formula & system & method & remark & result \\
\hline
bare Cu(100) & surface Cu atom (bonded to 8 Cu, and to 2 Si of the adsorbate; 0.1 Å above the adsorbate-free surface's top heavy atom) beside reacted Si2H6 (split into 2 × SiH3 (on Cu)), coverage 0.99 per nm² & RPBE ΔSCF on r²SCAN+rVV10 geometries & its lab check passed, but had no case like this; other products may be lower & Cu 2p3/2 core-level binding energy relative to E$_{F}$ (calibrated against one experimental peak) 933.20 eV; ΔBE(Cu 2p3/2) vs. the substrate peak 0.39 eV \\
clean Cu$_{2}$O(111) & surface Cu atom (bonded to O, and to Cl of the adsorbate; 0.8 Å below the adsorbate-free surface's top heavy atom; one of 2 alike) beside reacted Si2Cl6 (split into Cl4Si2 (on Cu and O) and 2 × Cl (on Cu)), surface coverage 0.81 nm⁻² & PBEsol ΔSCF on r²SCAN+rVV10 geometries & its lab check passed, but had no case like this; another termination may be more stable; the surface is metastable, as it has a lower form; its calibration, in a metal, may not carry over; other products may be lower; less sure for a transition metal in a compound & E$_{B}$(Cu 2p3/2) (adsorbate-free surface E$_{vac}$ = 0, calibrated to one experimental line) 937.50 eV \\